{"compound": "arsenic dangling-bond site (2 Ga + 1 In back bonds) with extra F near the interface that Al2O3 forms with the (110) surface of In0.5Ga0.5As", "system": "1.0 Å into the In0.5Ga0.5As from interface 2, lower (110) face of In0.5Ga0.5As against Al2O3", "method": "r²SCAN", "remark": "one site in one model; a metastable level in HSE06; a lower structure may be missing; the passivant doesn't stay bonded at the defect; the defect moves or rebonds away from this site; its depth differs with its charge; the same calculation in HSE06 missed its lab check", "trap energy E_T − E_V for the -1/-2 transition, with respect to the In0.5Ga0.5As valence band [eV]": 0.02}